Calculated properties

compound & symmetry & case & method & remark & result & experiment \\
\hline
Ni$_2$In$_3$ & P$\bar{3}$m1, no. 164 & (0001) facet, 5.3 Å film & DFT-PBEsol & - & mean distance to the nearest neighbour 2.651 Å; distance between the film's outermost nuclei 3.731 Å; shortest distance between two atoms 2.637 Å & - \\
MgAg$_6$Cl$_8$ & I4/mmm, no. 139 & Se substituting for Cl (6-fold site), 1 in 16 & PBEsol+D3(BJ) & doubtful: it includes the strain energy of another functional's geometry & substitution energy 1.28 eV & - \\
9R-ZnS & R3m, no. 160 & neutral O at an interstitial site, 24-atom cell, S-rich & DFT (LDA) & - & defect formation energy 0.04 eV & - \\
C49 ZrSi$_2$ & - & (110) facet, 10.7 Å film & DFT (r2SCAN) & - & work function 3.04 eV & ZrSi2 (Cmcm): work function 3.95 eV \\
PtCu5 & Cmmm & (010) surface, 16.1 Å film & DFT-PBEsol & doubtful: the k-mesh, or the interpolation on it, may be too coarse & density of states within about 0.2 eV of the Fermi level 0.362 states/eV per atom & - \\
CuPt-type PtAg & - & (11$\bar{2}$0) facet, 5.6 Å film & DFT-PBEsol & - & work function 4.87 eV & - \\
Na$_4$SSe & P4/mmm, no. 123 & (101) facet, 3.8 Å film & DFT-PBEsol & - & surface energy 0.26 J/m2 & - \\
CoAl$_2$ & P$\bar{3}$m1, no. 164 & neutral Al-on-Co antisite defect, 27-atom cell & DFT-PBEsol & - & density of states within about 0.4 eV of the Fermi level 0.638 states/eV per atom; net spin moment of the cell 0.007 μB; largest spin moment on one atom 0.001 μB & - \\
HfZr2CN2 & Immm & (010) surface, 9.2 Å film & revPBE & - & density of states within about 0.2 eV of the Fermi level 0.246 states/eV per atom & - \\
SnSiO$_4$ & Pmn2$_1$, no. 31 & (100) facet, 7.4 Å film & MACE-MPA-0 (machine-learned potential) & - & surface energy 1.35 J/m2 & - \\
C49 TiSi$_2$ & - & neutral Ti-site vacancy, 30-atom cell & DFT-PBE & - & density of states within about 0.4 eV of the Fermi level 0.281 states/eV per atom & - \\
Ti4CN3 & R-3m & O substituting for N (site 2 of 2), 16.7% O & DFT-PBEsol & - & density of states within about 0.4 eV of the Fermi level 0.431 states/eV per atom & - \\
Ge$_2$SnSiO$_8$ & P1, no. 1 & - & DFT-PBE & - & mean electron mass 0.55 m_e & - \\
ZrTiO4 & I-4m2 & neutral Zr vacancy, under +1.6% of biaxial strain in the (001) plane, 30-atom cell, from the pure elements & RPBE & doubtful: it includes the strain energy of another functional's geometry & defect formation energy 14.94 eV & - \\
ZrTiSi$_4$ & Amm2, no. 38 & - & PW91 & - & density of states within about 0.4 eV of the Fermi level 0.272 states/eV per atom & - \\
Cs$_2$TiCl$_3$Br$_3$ & R3m, no. 160 & (11$\bar{2}$0) facet, 14.8 Å film & DFT-PBE & - & ionization energy 6.46 eV & - \\